Simulation summary

crystal & symmetry & method & remark & result \\
\hline
Cu3AgSb4S8 & Pm & HSE06 & - & density 4.992 g/cm³; mean distance to the nearest neighbour 2.372 Å; lattice constant a 6.109 Å; lattice constant b 3.820 Å; lattice constant c 14.85 Å; β of the conventional cell 90.37 ° \\
triclinic ordered In$_{0.75}$Ga$_{0.25}$SeTe & P1, no. 1 & HSE06 & - & density 5.566 g/cm³; mean distance to the nearest neighbour 2.569 Å; lattice constant a 7.375 Å; lattice constant b 7.844 Å; lattice constant c 8.005 Å; mean distance from Ga to its 4 nearest neighbours 2.560 Å \\
monoclinic ZrTi$_2$PdNi$_3$P$_4$ & Pm, no. 6 & r²SCAN & - & density 6.319 g/cm³; mean distance to the nearest neighbour 2.334 Å; lattice constant a 6.182 Å; lattice constant b 3.640 Å; lattice constant c 6.930 Å; β of the conventional cell 91.11 ° \\
tetragonal HfSn$_3$Te$_4$ & I4mm, no. 107 & r²SCAN+rVV10 & - & density 7.104 g/cm³; mean distance to the nearest neighbour 2.989 Å; lattice constant a 6.076 Å; lattice constant c 13.23 Å; mean distance from Hf to its 9 nearest neighbours 3.434 Å; mean distance from Sn to its 9 nearest neighbours 3.537 Å \\
HfZr3Ta2W2Si4 & Pm & r²SCAN & - & density 10.38 g/cm³; mean distance to the nearest neighbour 2.623 Å; lattice constant a 6.969 Å; lattice constant b 3.563 Å; lattice constant c 8.338 Å; β of the conventional cell 90.01 ° \\
GaAl3Se2S2Te2 & P1, no. 1 & r²SCAN & - & density 3.817 g/cm³; lattice constant a 7.209 Å; lattice constant b 7.211 Å; lattice constant c 7.220 Å; mean distance from Ga to its 4 nearest neighbours 2.429 Å; mean distance from Al to its 4 nearest neighbours 2.422 Å \\
monoclinic Ca$_4$MgNbO$_6$ & C2/m, no. 12 & r²SCAN & - & density 4.109 g/cm³; mean distance to the nearest neighbour 2.190 Å; lattice constant a 5.751 Å; lattice constant b 9.622 Å; lattice constant c 5.760 Å; β of the conventional cell 108.7 ° \\
monoclinic ordered Zr$_{0.6}$Ti$_{0.4}$O & C2/m, no. 12 & r²SCAN & - & density 5.918 g/cm³; mean distance to the nearest neighbour 2.156 Å; lattice constant a 9.872 Å; lattice constant b 4.364 Å; lattice constant c 6.157 Å; β of the conventional cell 108.0 ° \\
tetragonal In$_2$CdGeSe$_4$ & I$\bar{4}$2m, no. 121 & HSE06 & - & density 5.506 g/cm³; mean distance to the nearest neighbour 2.659 Å; lattice constant a 8.107 Å; lattice constant c 6.705 Å; mean distance from In to its 10 nearest neighbours 3.445 Å \\
orthorhombic Ga$_5$Sb$_3$Se$_3$ & Pmm2, no. 25 & HSE06 & - & density 5.065 g/cm³; mean distance to the nearest neighbour 2.480 Å; lattice constant a 4.166 Å; lattice constant b 12.43 Å; lattice constant c 6.017 Å; mean distance from Sb to its 4 nearest neighbours 2.632 Å \\
monoclinic Nb$_4$PdPt$_3$Ge$_4$ & Pm, no. 6 & r²SCAN & - & density 11.72 g/cm³; mean distance to the nearest neighbour 2.533 Å; lattice constant a 6.530 Å; lattice constant b 3.883 Å; lattice constant c 7.564 Å; β of the conventional cell 90.32 ° \\
rhombohedral ordered Zr$_{1.5}$Ti$_{1.5}$Ir & R32, no. 155 & r²SCAN & - & density 9.367 g/cm³; mean distance to the nearest neighbour 2.655 Å; lattice constant a 7.509 Å; lattice constant c 8.731 Å; mean distance from Ti to its 14 nearest neighbours 3.028 Å; mean distance from Zr to its 14 nearest neighbours 3.045 Å \\
orthorhombic Cr$_2$Co$_3$Ir$_3$ & Fmmm, no. 69 & r²SCAN & doubtful & density 13.95 g/cm³; mean distance to the nearest neighbour 2.601 Å; lattice constant a 7.228 Å; lattice constant b 7.484 Å; lattice constant c 7.549 Å; mean distance from Ir to its 12 nearest neighbours 2.624 Å \\
monoclinic SnPb$_5$S$_3$Te$_2$Se & Cm, no. 8 & r²SCAN & - & density 7.391 g/cm³; mean distance to the nearest neighbour 2.935 Å; lattice constant a 22.88 Å; lattice constant b 4.353 Å; lattice constant c 7.568 Å; β of the conventional cell 109.1 ° \\
triclinic ordered Zn$_{0.5}$Cd$_{0.5}$N$_6$ & P1, no. 1 & r²SCAN & - & density 2.754 g/cm³; mean distance to the nearest neighbour 1.304 Å; lattice constant a 5.571 Å; lattice constant b 6.193 Å; lattice constant c 7.277 Å; mean distance from Zn to its 4 nearest neighbours 1.986 Å \\
monoclinic ordered TiSbTe$_{0.25}$Se$_{0.75}$ & C2, no. 5 & r²SCAN & - & density 6.628 g/cm³; mean distance to the nearest neighbour 2.676 Å; lattice constant a 6.718 Å; lattice constant b 12.65 Å; lattice constant c 6.720 Å; β of the conventional cell 113.7 ° \\